Computed values

When bulk Co0.3333TiS2 (alloy) is measured, the band gap is 0 eV (a metal, no gap). DFT-HSE06 gives the (11-20) surface of Ti3CoS6 (space group R-3) (11.5 Å film) a computed band gap of 0.00 eV. Measurements on K2CsSb (cubic, Fm-3m) find a band gap of 1.0 eV (p-type photocathode). HSEsol gives the (110) full-Heusler K2CsSb surface (film thickness 12.1 Å) a computed smallest direct gap of 0.867 eV. PET-MAD-S 1.6 (machine-learned potential) gives Au4Ta (space group I4/mmm, No. 139) a volume of 17.6 Å³ per atom. DFT-HSE06 gives a silicon-on-cadmium substitution in stannite SnCdCu2Te4 (substitution level 1/4) (remark: doubtful: it includes the strain energy of another functional's geometry) a substitution energy of 2.43 eV. DFT-PBEsol predicts that CdZnCa2P2 (space group P2/m, No. 10) has an energy of formation of -0.73 eV per atom. DFT-HSE06 gives Bi3Pt2Mg8 (space group Cmmm, No. 65) a computed band gap of 0.00 eV. DFT-HSE06 predicts that a silver-on-lithium substitution (site 1 of 3) in NpLi3O4 (space group Fmmm, No. 69) (substitution level 1/12) (remark: doubtful) has a computed widest gap near the Fermi level of 2.879 eV. DFT-PBEsol gives Co3Ru (space group P-6m2, No. 187) a net moment of 1.00 μB per atom. DFT-PBEsol predicts that a (001) film of Au2Ag3Zn6 (about 10 Å thick (on the ordered crystal's own axes), with Hg for the outermost Au) has a work function of 4.49 eV. PET-MAD-S 1.6 (machine-learned potential) gives In substituting for Mg (site 3 of 3) in Mg5Hf3 (space group P4/mmm) (1 in 20) a substitution energy of -0.45 eV. r2SCAN+rVV10 predicts that Re substituting for In in delafossite CuInO2 (space group R-3m) (1 in 7) (remark: doubtful: the moment doesn't fit the electron count, so bands are partly filled on this k-mesh) has a net spin moment of the cell of 2.912 μB and a largest spin moment on one atom of 1.737 μB. DFT-r2SCAN predicts that a slab model of the (110) surface of Au8Sb (about 13 Å thick, with palladium in place of the outermost gold) has a work function of 4.68 eV. DFT-PBEsol predicts that a neutral vacancy on the iron sublattice in filled skutterudite Fe4NdP12 (cell size N_atoms = 34) has a mean outward shift of the defect site's first shell of neighbours of -0.002 Å and a largest shift of a host atom of 0.026 Å. rVV10 predicts that a tellurium-on-iodine substitution in ZrIBr2 (space group Ama2, No. 40) (substitution level 1/8) has a substitution energy of 0.64 eV. DFT-r2SCAN predicts that a germanium-on-arsenic substitution in rock-salt NpAs (substitution level 1/16) has a density of states within about 0.4 eV of the Fermi level of 0.760 states/eV per atom, a spin polarisation near the Fermi level of 83.55 %, a net spin moment of the cell of 62.17 μB and a largest spin moment on one atom of 3.666 μB. DFT-r2SCAN predicts that a gold-on-palladium substitution in PdV7 (space group I4/mmm, No. 139) (substitution level 1/4) has a density of states within about 0.4 eV of the Fermi level of 1.002 states/eV per atom.